Simulation summary

Tl2MnBr4Cl2 (I4/mmm); DFT (LDA); m_e* 0.45 m_0
UNi2As2 (P4/nmm), (100) face, 4.1 Å thick layer; DFT (PBEsol); net magnetization 0.3 μB per atom
SrCaCu4O4 (I-4m2); hybrid DFT (HSE06); theoretical density 5.215 g cm⁻³; mean nearest-neighbour distance 1.949 angstrom; unit-cell edge length a 5.424 angstrom; c 9.651 angstrom; average distance between Sr and its 6 nearest neighbours 2.620 angstrom; average distance between Ca and its 6 nearest neighbours 2.572 angstrom
Hf4GaSnN2 (P-6m2); PET-OMAD-S (machine-learned potential); V/N 16 Å³/atom